DFT results

PBEsol on HSE06 geometries run on ordered Hf₀.₅Zr₀.₅O₂ (Pc, #7), titanium–gallium defect pair (Ti_Hf–Ga_Hf), polar orthorhombic phase, Hf and Zr in alternate (001) planes, charge 0, spin 1/2, about C1 symmetry, nucleus: Zr with 7 O at 2.03 to 2.25 Å, 2.18 Å from the atom with the most spin (remark: hardly checked against measurements for such a metal; a lower, rearranged state exists; the isotropic part lacks core polarization) finished: axial hyperfine parameter b of ⁹¹Zr (defined by A∥ = a + 2b) = -0.42 MHz
DD-PBE0 on HSE06 geometries run on monoclinic zirconium(IV) oxide, magnesium–chlorine defect pair (Mg_Zr–Cl_O), charge -2, spin 1/2, on the O site with 3 Zr at a mean 2.09 Å, about C1 symmetry, nucleus: Zr with 7 O at 2.07 to 2.27 Å, 3.18 Å from the atom with the most spin (remark: hardly checked against measurements for such a metal; the orbital term is left out, and may be large; the isotropic part lacks core polarization) finished: axial hyperfine parameter b of ⁹¹Zr (defined by A∥ = a + 2b) = -6.98 MHz